formula	system	method	remark	O 1s binding energy shift in the initial-state approximation, relative to the average binding energy in the interior of the amorphous In2O3 [eV]
a-HfO2-coated a-In2O3	model's only O atom bonded to two Hf in the amorphous HfO2 in a stack	PBEsol on HSE06 geometries	atoms' shifts narrowly missed their lab check; one small model of the interface; includes this model's interface dipole	-0.18